Simulation summary

monoclinic PdBaO₃ in #12 by DFT (r2SCAN) => E_form -1.64 eV per atom